Simulation summary

Calculations on Po3Se (Im-3m) with RPA@r2SCAN yield an alloy formation energy referenced to the Pm-3m phases of polonium and selenium of 6.364 meV per atom.